First-principles data

1. Pd3Ge4 (#166), Co substituting for Pd (CoPd) (next to 7 Ge and 1 Pd), 1/12 substitution: r²SCAN D(E) averaged from about 0.4 eV below to about 0.4 eV above EF 0.369 states/eV per atom
2. LaYBi (#129), neutral La vacancy (VLa), calculated in a cell of 24 atoms: GGA-PBEsol D(E) averaged from about 0.4 eV below to about 0.4 eV above EF 1.163 states/eV per atom
3. Cs2HfBrI5 (#107), Sr substituting for Cs (SrCs), 1/8 substitution: HSE calculated HOMO-LUMO energy gap ΔEHL 0.000 eV
4. Pd4Ni4Ge5Si3 (Pm), Al substituting for Ni (next to 5 Ge, 3 Ni, 1 Pd and 1 Si), 1 in 8: HSE D(E) averaged from about 0.4 eV below to about 0.4 eV above EF 0.236 states/eV per atom